## Na₃Cr₃TaSe₈ [R-3m]
r2SCAN results
quadrupole coupling size (Cr): 7.92 MHz
highest NQR line (Cr): 3.97 MHz

## Sc3GaS2 [Immm]
r2SCAN results
mean Bader basin volume (Sc): 11.2 Å³
mean Bader basin volume (Ga): 28.6 Å³
mean Bader basin volume (S): 25.1 Å³

## Sc3Mg2Ni3 [P63/mcm]
r2SCAN results
electrons per atom (filled shells, Sc 3d): 1.9
band centre from the Fermi level (filled shells, Sc 3d): -1.71 eV
electrons per atom (filled shells, Ni 3d): 9.0
band centre from the Fermi level (filled shells, Ni 3d): -1.89 eV

## RbAg₄Cu₃F₁₂ [Im-3]
HSE06 results
sizes of the largest moments within atomic spheres (Cu): 0.80 μB
sizes of the largest moments within atomic spheres (Ag): 0.17 μB

## D022-TiGa₃ [I4/mmm]
r2SCAN results
unscreened plasma energy of free electrons: 4.82 eV
least unscreened plasma energy over polarisations: 4.49 eV
lowest plasmon: 15.35 eV
sunlight absorbed by an opaque piece: 46 %
daylight through a 10 nm film: 15 %
width of hyperbolic range: 0.00 eV

## TeSe₂O₆ [R3]
r2SCAN+rVV10 shifted to the HSE06 gap results
theoretical onset above band gap: 0.02 eV
onset of direct absorption at 10 per μm: 2.93 eV
direct absorption at 589 nm: 0.00 per μm
efficiency of an ideal solar cell 0.5 μm thick by direct absorption: 16.4 %

## RbGe3TaO9 [P-6c2]
r2SCAN results
distance to the next valence band: 0.01 eV

## CsRb₄NaBi₂ [P-6m2]
r2SCAN+rVV10 results
mean Bader basin volume (Cs): 44.0 Å³
mean Bader basin volume (Rb): 36.1 Å³
mean Bader basin volume (Na): 18.0 Å³
mean Bader basin volume (Bi): 86.5 Å³

## Tm₆RuO₁₂ [R-3]
r2SCAN results
remark: 4f levels left out
net moment without 4f moments: 2 μB per formula unit
magnetisation without 4f moments: 0.096 T
spin polarisation at Fermi level percent without 4f moments: 100

## ZnBeS₂ [P3m1]
r2SCAN results
bulk modulus: 85 GPa

## CaLa₈Ru₄ [C2/m]
r2SCAN results
resistivity times mean free path along worst axis: 52.0 ×10⁻¹⁶ Ω m²

## AgPd4Se8 [F-43m]
r2SCAN results
interband ε2 (0.5 eV): 7.5
interband ε2 (0.75 eV): 4.9
interband ε2 (1 eV): 16
interband ε2 (1.25 eV): 26
interband ε2 (1.5 eV): 19
interband ε2 (2 eV): 21